According to PBE, ordered Mg3Sb0.5As1.5 (Cm, No. 8) has a mean distance from Sb to its 7 nearest neighbours of 2.921 Å and a mean distance from As to its 7 nearest neighbours of 2.815 Å.